Computed values

crystal & space group & case & functional & remark & result \\
\hline
diamond-cubic Ge & - & complex formed by P on a lattice site and Al on a lattice site, lowest-energy structure taken separately for each charge & DFT-HSE06 & - & ΔE$_f$ (q = 0) at a hydrostatic volume change ΔV/V$_0$ = -1.5% -22 meV; ΔE$_f$ (q = 0) at a hydrostatic volume change ΔV/V$_0$ = +1.5% 21 meV; E$_f$(ε) − E$_f$(0) for charge state q = 0, biaxial strain ε = -2% in the (001) plane, most favorable orientation -44 meV; E$_f$(ε) − E$_f$(0) for charge state q = 0, biaxial strain ε = +2% in the (001) plane, most favorable orientation 31 meV; formation enthalpy change of the defect in charge state 0 with uniaxial loading along [110] to -1% strain, preferred orientation -11 meV; formation enthalpy change of the defect in charge state 0 with uniaxial loading along [110] to +1% strain, preferred orientation 7 meV \\
sapphire (Al$_2$O$_3$) & - & complex formed by Zr incorporated on the Al sublattice and N incorporated on the O sublattice, lowest-energy structure taken separately for each charge & DFT-HSE06 & the supercell may bias an open shell's anisotropy; not checked against measurements & formation energy relative to the unstrained crystal at -1.5% hydrostatic volume strain, charge +1, Fermi energy at the valence band edge 304 meV; formation energy relative to the unstrained crystal at +1.5% hydrostatic volume strain, charge +1, Fermi energy at the valence band edge -295 meV; E$_{form}$(ε$_{biax}$ = -2%) − E$_{form}$(ε$_{biax}$ = 0), (001) plane, q = +1, E$_F$ = E$_V$ 779 meV; E$_{form}$(ε$_{biax}$ = +2%) − E$_{form}$(ε$_{biax}$ = 0), (001) plane, q = +1, E$_F$ = E$_V$ -531 meV; formation enthalpy change of the defect in charge state +1 with uniaxial loading along [100] to -1% strain, preferred orientation, Fermi energy at the valence-band edge 123 meV; formation enthalpy change of the defect in charge state +1 with uniaxial loading along [100] to +1% strain, preferred orientation, Fermi energy at the valence-band edge -113 meV \\
β-Si$_3$N$_4$ & P6$_3$/m, hexagonal & complex formed by Mg incorporated on the Si sublattice and C incorporated on the N sublattice, lowest-energy structure taken separately for each charge & DFT-HSE06 & the pair may not be bound; the supercell may bias an open shell's anisotropy; not checked against measurements & formation energy relative to the unstrained crystal at -1.5% hydrostatic volume strain, charge -2, Fermi energy at the valence band edge 324 meV; formation energy relative to the unstrained crystal at +1.5% hydrostatic volume strain, charge -2, Fermi energy at the valence band edge -325 meV; E$_{form}$(ε$_{biax}$ = -2%) − E$_{form}$(ε$_{biax}$ = 0), (001) plane, q = -2, E$_F$ = E$_V$ 490 meV; E$_{form}$(ε$_{biax}$ = +2%) − E$_{form}$(ε$_{biax}$ = 0), (001) plane, q = -2, E$_F$ = E$_V$ -555 meV; formation enthalpy change of the defect in charge state -2 with uniaxial loading along [100] to -1% strain, preferred orientation, Fermi energy at the valence-band edge 27 meV; formation enthalpy change of the defect in charge state -2 with uniaxial loading along [100] to +1% strain, preferred orientation, Fermi energy at the valence-band edge -122 meV \\
wurtzite GaN & P6$_3$mc, hexagonal & complex formed by P incorporated on the N sublattice and Fe incorporated on the Ga sublattice, lowest-energy structure taken separately for each charge & DFT-HSE06 & not checked against measurements & ΔE$_f$ (q = 0) at a hydrostatic volume change ΔV/V$_0$ = -1.5% 277 meV; ΔE$_f$ (q = 0) at a hydrostatic volume change ΔV/V$_0$ = +1.5% -270 meV; ΔE$_{form}$ (-2% biaxial strain, (001) plane, q = 0) 604 meV; ΔE$_{form}$ (+2% biaxial strain, (001) plane, q = 0) -591 meV; formation enthalpy change of the defect in charge state 0 with uniaxial loading along [100] to -1% strain, preferred orientation 100 meV; formation enthalpy change of the defect in charge state 0 with uniaxial loading along [100] to +1% strain, preferred orientation -103 meV \\
monoclinic HfO$_2$ & P2$_1$/c, monoclinic & complex formed by Sr incorporated on the Hf sublattice and S incorporated on the O sublattice, lowest-energy structure taken separately for each charge & DFT-HSE06 & not checked against measurements & ΔE$_f$ (q = 0) at a hydrostatic volume change ΔV/V$_0$ = -1.5% 279 meV; ΔE$_f$ (q = 0) at a hydrostatic volume change ΔV/V$_0$ = +1.5% -294 meV; ΔE$_{form}$ (-2% biaxial strain, (001) plane, q = 0) 816 meV; ΔE$_{form}$ (+2% biaxial strain, (001) plane, q = 0) -798 meV; ΔE$_f$ (q = 0) at -1% strain under uniaxial stress along [100] 116 meV; ΔE$_f$ (q = 0) at +1% strain under uniaxial stress along [100] -129 meV \\
monoclinic ZrO$_2$ & P2$_1$/c, monoclinic & complex formed by the F interstitial and Y incorporated on the Zr sublattice, lowest-energy structure taken separately for each charge & DFT-HSE06 & not checked against measurements & formation energy relative to the unstrained crystal at -1.5% hydrostatic volume strain, charge -2, Fermi energy at the valence band edge 178 meV; formation energy relative to the unstrained crystal at +1.5% hydrostatic volume strain, charge -2, Fermi energy at the valence band edge -135 meV; E$_{form}$(ε$_{biax}$ = -2%) − E$_{form}$(ε$_{biax}$ = 0), (001) plane, q = -2, E$_F$ = E$_V$ 415 meV; E$_{form}$(ε$_{biax}$ = +2%) − E$_{form}$(ε$_{biax}$ = 0), (001) plane, q = -2, E$_F$ = E$_V$ -265 meV; ΔE$_f$ (q = -2, E$_F$ = E$_{VBM}$) at -1% strain under uniaxial stress along [100] 66 meV; ΔE$_f$ (q = -2, E$_F$ = E$_{VBM}$) at +1% strain under uniaxial stress along [100] -61 meV \\
3C-SiC & F-43m & Al on Si's site next to Al on Si's site, in its lowest form at each charge & DFT-HSE06 & not checked against measurements & formation energy relative to the unstrained crystal at -1.5% hydrostatic volume strain, charge -1, Fermi energy at the valence band edge 164 meV; formation energy relative to the unstrained crystal at +1.5% hydrostatic volume strain, charge -1, Fermi energy at the valence band edge -163 meV; strain-induced change in formation energy of the defect in charge state -1 with the Fermi level at the valence band maximum, most favourable orientation, (001) biaxial strain of -2% 61 meV; strain-induced change in formation energy of the defect in charge state -1 with the Fermi level at the valence band maximum, most favourable orientation, (001) biaxial strain of +2% -520 meV; formation enthalpy change of the defect in charge state -1 with uniaxial loading along [110] to -1% strain, preferred orientation, Fermi energy at the valence-band edge -77 meV; formation enthalpy change of the defect in charge state -1 with uniaxial loading along [110] to +1% strain, preferred orientation, Fermi energy at the valence-band edge -137 meV \\
Si-I & - & complex formed by Zn on a lattice site and Al on a lattice site, lowest-energy structure taken separately for each charge & DFT-HSE06 & - & ΔE$_f$ (q = 0) at a hydrostatic volume change ΔV/V$_0$ = -1.5% 84 meV; ΔE$_f$ (q = 0) at a hydrostatic volume change ΔV/V$_0$ = +1.5% -90 meV; E$_f$(ε) − E$_f$(0) for charge state q = 0, biaxial strain ε = -2% in the (001) plane, most favorable orientation -13 meV; E$_f$(ε) − E$_f$(0) for charge state q = 0, biaxial strain ε = +2% in the (001) plane, most favorable orientation -244 meV; formation enthalpy change of the defect in charge state 0 with uniaxial loading along [110] to -1% strain, preferred orientation -30 meV; formation enthalpy change of the defect in charge state 0 with uniaxial loading along [110] to +1% strain, preferred orientation -111 meV \\
beta-Ga2O3 & C2/m & F on O's site next to Fe on Ga's site, in its lowest form at each charge & DFT-HSE06 & the pair may not be bound; the supercell may bias an open shell's anisotropy; not checked against measurements & formation energy relative to the unstrained crystal at -1.5% hydrostatic volume strain, charge +2, Fermi energy at the valence band edge 16 meV; formation energy relative to the unstrained crystal at +1.5% hydrostatic volume strain, charge +2, Fermi energy at the valence band edge -21 meV; E$_{form}$(ε$_{biax}$ = -2%) − E$_{form}$(ε$_{biax}$ = 0), (001) plane, q = +2, E$_F$ = E$_V$ -23 meV; E$_{form}$(ε$_{biax}$ = +2%) − E$_{form}$(ε$_{biax}$ = 0), (001) plane, q = +2, E$_F$ = E$_V$ 186 meV; ΔE$_f$ (q = +2, E$_F$ = E$_{VBM}$) at -1% strain under uniaxial stress along [100] -50 meV; ΔE$_f$ (q = +2, E$_F$ = E$_{VBM}$) at +1% strain under uniaxial stress along [100] 51 meV \\
HfZrO4 & Pc & Si on Hf's site next to Sr on Hf's site, an ordered alloy, in its lowest form at each charge & DFT-HSE06 & not checked against measurements & formation energy relative to the unstrained crystal at -1.5% hydrostatic volume strain, charge -2, Fermi energy at the valence band edge 210 meV; formation energy relative to the unstrained crystal at +1.5% hydrostatic volume strain, charge -2, Fermi energy at the valence band edge -220 meV; E$_{form}$(ε$_{biax}$ = -2%) − E$_{form}$(ε$_{biax}$ = 0), (001) plane, q = -2, E$_F$ = E$_V$ 243 meV; E$_{form}$(ε$_{biax}$ = +2%) − E$_{form}$(ε$_{biax}$ = 0), (001) plane, q = -2, E$_F$ = E$_V$ -460 meV; ΔE$_f$ (q = -2, E$_F$ = E$_{VBM}$) at -1% strain under uniaxial stress along [100] 11 meV; ΔE$_f$ (q = -2, E$_F$ = E$_{VBM}$) at +1% strain under uniaxial stress along [100] -29 meV \\